DFT results

[DFT (r2SCAN)] cubic Pd3Se4 [Fd-3m], (111) surface plane: surface energy = 0.51 J/m²
[r2SCAN+U+rVV10] rhombohedral CuF6Ni [R-3], (11-20) surface plane: surface energy = 0.92 J/m²
[DFT (r2SCAN)] tetragonal As2IrLaNi [P4/nmm], (100) surface plane, no spin: surface energy = 0.96 J/m²
[DFT (r2SCAN)] KBa6TaSi6F42 [R-3], (11-20) surface: surface energy = 0.28 J/m²